Simulation summary

Crystal & Space group & Case & Functional & Frequency of the lowest Γ-point optical mode (negative values denote imaginary frequencies) [cm-1] \\
\hline
TaW & Cmmm & -1.2% (100) biaxial strain & EAM (force field) & 103.2 \\
GaB5N5P & Cm & - & GFN1-xTB (tight binding) & -32.11 \\